Calculated properties

compound & symmetry & case & theory & remark & result \\
\hline
a-Ga-Zn-O (cation ratio Ga:Zn = 1:5) & - & Zn atom (neighbours O at 1.91 and 1.91 Å; nearest metal Zn at 2.61 Å; 2.23 Å from the defect) with the most spin in its sphere at an O vacancy holding one H (charge 0; as H on metal; the missing O was bonded to 4 Zn; nearest metals Zn at 1.7 Å, Zn at 2.1 Å, Zn at 2.2 Å, Zn at 2.7 Å and Ga at 3.2 Å) & DFT-r2SCAN & not checked against measurements; a learned potential made the glass; it may ionize in a larger cell; the isotropic part lacks core polarization; this form is never the stable one in HSE06 & A$_{iso}$(⁶⁷Zn) 502 MHz; smallest-magnitude principal value of the ⁶⁷Zn hyperfine tensor 493 MHz; principal ⁶⁷Zn hyperfine coupling constant of intermediate magnitude 496 MHz; largest-magnitude principal component of the zinc-67 hyperfine interaction 516 MHz \\
single Au adatom on Si(100)-(2×1):H (1 H per Si dimer atom) & - & - & transition-state theory on r2SCAN+rVV10 & this method missed its lab check on barriers; the prefactor is assumed, and may be tenfold off & surface-diffusion hop rate per path, lowest-barrier direction, 25 °C 0.0027 s⁻¹; surface-diffusion hop rate per path, lowest-barrier direction, 100 °C 4.1 s⁻¹; surface-diffusion hop rate per path, lowest-barrier direction, 250 °C 19000 s⁻¹; surface-diffusion hop rate per path, lowest-barrier direction, 400 °C 2.2e+06 s⁻¹ \\
SiHCl2 adsorbed on Si-terminated TiSi(210) (axes b < c < a) & - & - & rev-vdW-DF2 & this method missed its lab check & ΔE$_{f}$ (vs. HCl(g), SiH$_{4}$(g), H$_{2}$(g)) -3.04 eV \\
dissociation step *Al(CH$_{3}$)$_{2}$BrCl → *Al(CH$_{3}$)BrCl + *CH$_{3}$ on the (111) facet of Al$_{3}$Sc terminated by both Al and Sc & - & - & harmonic transition-state theory on rev-vdW-DF2 & this method missed its lab check on barriers; only an estimate, as no saddle converged & lg(k$_{fwd}$/s⁻¹) at 200 °C 5.7; lg(k$_{fwd}$/s⁻¹) at 300 °C 6.7; lg(k$_{fwd}$/s⁻¹) at 400 °C 7.5; common logarithm of the rate constant of the back reaction in s⁻¹ per site, at 300 °C and unit coverages 4.2 \\
wurtzite AlN & P63mc & C on N's site, charge -1 & DFT-HSE06 & - & C self-force constant along the softest principal axis 23.9 eV/Å²; C self-force constant in the principal direction of intermediate stiffness 27.1 eV/Å²; largest eigenvalue of the on-site force-constant matrix of C 27.1 eV/Å² \\
the reaction HCOOH* → COOH* + H* on Mo(110) precovered with 5.3 Br per nm² & - & 1.12 nm² cell & harmonic transition-state theory on RPBE//rev-vdW-DF2 & the barrier may be too high, as the path starts above the reactants' lowest state; the layer rearranges into a higher form than its reference, and a lower one may exist; any barrier to entering the layer is left out & log10 of the reactive sticking coefficient at 300 °C, neglecting site blocking by the layer -7.6 \\
AuAl$_{2}$ & No. 225 & aluminum interstitial & RPBE + dilute-defect thermodynamics & not checked against measurements & E$_{f}$,eff (low T, stoichiometric composition) 1.39 eV \\
α-quartz GeO$_{2}$ & - & substitutional chlorine impurity at the oxygen site & DD-RSH-CAM & the host's gap may be too wide; this method missed its lab check & transition level (+/-) above E$_{v}$ 6.69 eV; transition level (+/-) below E$_{c}$ 1.97 eV \\
amorphous SiO$_{2}$ film surface with an areal OH density of 4.1/nm² & - & (dimethylamino)dimethyl(3,3,3-trifluoropropyl)silane adsorbed, cell footprint 1.45 nm² & optB88-vdW//r2SCAN+rVV10 & not checked against measurements; one patch of a glass that a learned potential made; the slab has a lower form & adsorption energy of the intact molecule, negative when bound -1.39 eV \\
the reaction Al(C2H5)(Cp)* → Al(C2H5)* + (Cp)* on Al/Ni-terminated NiAl(110) & - & - & rev-vdW-DF2 & this method puts whole depositions too far uphill & energy change of the surface reaction, each species adsorbed on its own -0.12 eV \\
gaseous InH3(CO) & - & name: carbonyltrihydridoindium & ωB97M-V//ωB97X-D3(BJ) & not checked against measurements & VIE 10.33 eV; adiabatic ionisation potential (AIP) for forming the cation as weakly bound fragments 9.35 eV; adiabatic electron affinity (AEA) 0.55 eV; anion VDE 1.48 eV \\
two-atom system of uncharged Zn and Br in free space & - & lowest state identified, spin-unrestricted SCF & scalar-relativistic r2SCAN & - & expectation value of the S² operator with the atoms 1.2 Å apart 0.75; expectation value of the S² operator with the atoms 1.3 Å apart 0.75; expectation value of the S² operator with the atoms 1.4 Å apart 0.75; expectation value of the S² operator with the atoms 1.5 Å apart 0.75; expectation value of the S² operator with the atoms 1.6 Å apart 0.75; expectation value of the S² operator with the atoms 1.8 Å apart 0.75 \\
the reaction Ru(EtCp)(dmpd)* → Ru(cyclo[C(CHCH3)CHCHCHCH])(dmpd)* + H* on Ru(0001) precovered with 0.6 dmpd per nm² & - & 1.59 nm² cell, dmpd: 2,4-dimethylpentadienyl & harmonic transition-state theory on r2SCAN+rVV10//rev-vdW-DF2 & the same calculation in rev-vdW-DF2 missed its lab check on clean surfaces' barriers; any barrier to entering the layer is left out; may be too fast, as any rise to the separated fragments isn't counted & log10 of the reactive sticking coefficient at 300 °C, neglecting site blocking by the layer 0.0 \\
Si0.5Ge0.5(100)-(2×1), with one Cl on each dimer atom versus amorphous SiO2 with 4.1 OH per nm² & - & initial uptake of AsH3 with no inhibitor, precursor partial pressure 10 Pa & transition-state theory on HSE06-D3(BJ)//r2SCAN+rVV10 (no better than guessing on published processes) & r2SCAN+rVV10 missed its lab check on sticking probabilities; first steps on ideal surfaces, not a film's selectivity; one patch of a glass that a learned potential made; the limits are for a further step that takes 1 s or no time; the slab has a lower form; this approach missed its lab check on selectivity & log10[r$_{uptake}$(Cl-terminated SiGe)/r$_{uptake}$(SiO$_{2}$)] at 400 °C (lower bound) 7.3; log10[r$_{uptake}$(Cl-terminated SiGe)/r$_{uptake}$(SiO$_{2}$)] at 500 °C (lower bound) 6.3; log10[r$_{uptake}$(Cl-terminated SiGe)/r$_{uptake}$(SiO$_{2}$)] at 600 °C (lower bound) 5.6; upper bound on log₁₀[r$_{uptake}$(Cl-terminated SiGe)/r$_{uptake}$(SiO$_{2}$)] at T = 400 °C 11.9; upper bound on log₁₀[r$_{uptake}$(Cl-terminated SiGe)/r$_{uptake}$(SiO$_{2}$)] at T = 500 °C 10.3; upper bound on log₁₀[r$_{uptake}$(Cl-terminated SiGe)/r$_{uptake}$(SiO$_{2}$)] at T = 600 °C 9.1 \\
second transition state in the aqueous cleavage of the Si-N bond of Si(NH2)3-N(CH3)2 (a cluster model of SiCN) by acid hydrolysis with H3O⁺ & - & 3 further explicit waters, etchant at 1 mol/L, associative path; at this point: 3 H transfers & ωB97M-V/SMD//B3LYP-D4 & - & Wiberg bond index of the Si–N bond to the leaving group 0.36; intrinsic atomic orbital (IAO) charge on the Si center 1.71 e; intrinsic atomic orbital (IAO) charge of the departing nitrogen -0.47 e \\
CCHCHCHCHC(a) → CHCHCHC(a) + CHC(a) on the Si-terminated (111) surface of TiSi$_{2}$ with the C54 structure & - & - & harmonic transition-state theory on RPBE//rev-vdW-DF2 & the surface itself rearranges; the barrier may be far too high, as the path may not begin at the reactant's lowest pose & common logarithm of the rate constant of the back reaction in s⁻¹ per site, at 300 °C and unit coverages 8.0 \\
one adsorbed Rh atom at a B-type step (triangular microfacet) of Rh(111) with an alternating Rh–Ti step edge & - & - & DFT-PBEsol & the same calculation in r2SCAN+rVV10 missed its lab check on metal adatoms; the adatom is metastable, as it's lower once it enters or rearranges the surface; the added element's arrangement is assumed & ΔE$_{ads}$ at the bottom of the step, from the free atom (negative for exothermic adsorption) -6.131 eV \\
the gas-phase dissociative ionization e⁻ + MoF → Mo⁺ + F + 2 e⁻ & - & - & r2SCAN-D4//ωB97X-D3(BJ) & not checked against measurements & thermochemical reaction threshold ΔE(0 K) 12.30 eV \\
the reaction CNC(CH3)(O)NC* → CH3C(O)NC* + CN* on Ni(111) & - & - & RPBE//rev-vdW-DF2 & - & forward activation barrier from the adsorbed reactant 0.00 eV \\
thermal ALD of MoSi2 on Si-terminated tetragonal MoSi2(112) from Mo(N(CH3)2)4, then Si2H6 & - & doses: 10 Pa for 2 s then 100 Pa for 10 s, with 5 s purges & a mean-field microkinetic model on rev-vdW-DF2 (worse than guessing on published processes) & this model missed its lab check; growth from the precursor alone may be false; the model has no sink for the precursor's carbon, so any that stays limits growth; no sign that the precursor is stable; saturation is unsure, as dense layers rebuild the surface; rests on which adsorbates are assumed to crowd each other; the film may be impure & ALD window upper limit (scan range 50–400 °C) 150 °C \\
the aqueous cleavage of the Si-Sn bond of Si(OH)3-SnH3 (a cluster model of SiGeSn) by HF2⁻ & - & 3 further explicit waters, etchant at 1 mol/L, associative path & LC-ωPBE-D3(BJ)/SMD//B3LYP-D4 & this method missed its lab check; in ωB97M-V/SMD it lies below a neighboring minimum, so is no barrier from that side & ΔG(isolated reactants → transition state 2) for cleavage of the Si–Sn bond at 25 °C 43.3 kJ/mol \\
baddeleyite (ZrO$_{2}$) & - & substitutional chlorine impurity at the oxygen site complexed with a vacancy on the oxygen sublattice, lowest-energy structure taken separately for each charge & DD-r2SCAN & the supercell may bias an open shell's anisotropy; not checked against measurements & algebraically smallest eigenvalue of P$_{ij}$, the elastic dipole tensor, in the +2 charge state with E$_{F}$ at the valence-band edge (positive if the crystal expands) -1.7 eV; P$_{2}$ (principal elastic dipole components ordered P$_{1}$ ≤ P$_{2}$ ≤ P$_{3}$, positive = expansive), q = +2, E$_{F}$ = E$_{VBM}$ 4.4 eV; highest principal component of the elastic dipole tensor, P$_{max}$ (charge state +2, Fermi level at the valence band maximum, positive for expansion of the host) 15.2 eV \\
4H-SiC & - & nickel at an interstitial site, 4H, charge q = 0, n$_{def}$ = 1 × 10²⁰ cm⁻³, isotropic average & HSE06 (partly with r2SCAN force constants) + T-matrix and Boltzmann transport & the same calculation in r2SCAN missed its lab check; from a small supercell, whose images affect the defect strongly & lattice thermal conductivity at 300 K with defect scattering from force-constant changes only (defect mass neglected) 342 W/(m·K) \\
one potassium atom on an unsupported 1H-MoS$_{2}$ monolayer with two neighbouring sulfur vacancies on the upper side & - & - & RPBE on r2SCAN+rVV10 geometries & the same calculation in r2SCAN+rVV10 missed its lab check & maximum binding energy over all sites, relative to the free atom (positive = bound) 2.34 eV; ΔE$_{TS}$ for atom permeation, referenced to the gas-phase atom 7.23 eV; lowest-energy-site energy with respect to an adatom on the pristine monolayer -1.12 eV; energy change from an adatom on the pristine sheet to the transition state for crossing the sheet 8.45 eV \\